DFT results

Within r2SCAN, Rb2HfCl2I4 in C2/m (+0.5% uniaxial strain parallel to [100]) is found to have a theoretical E_g (direct) of 2.737 eV.

Within r2SCAN, MgHg3S2Te2 in Amm2 (remark: doubtful: the gap is so narrow that the bands may be crossed or inverted) is found to have a theoretical E_g (direct) of 0.094 eV.

Within HSE06, BaNa2SnS2Se2 in C2 is found to have a theoretical E_g (direct) of 3.245 eV.

ZnHg3S4 in Amm2 was studied in HISS, where its theoretical E_g (direct) equals 1.454 eV.